DFT results

* Sr₂Ni₂Zn₃ [C2/m, #12]: r²SCAN absolute value of eQV_zz/h at the nickel nucleus 16.8 MHz, highest pure quadrupole resonance frequency of nickel 9.03 MHz
* Ca₂Zn₃InAl₄ [P-4m2, #115]: r²SCAN absolute value of eQV_zz/h at the indium nucleus 129 MHz, highest pure quadrupole resonance frequency of indium 21.5 MHz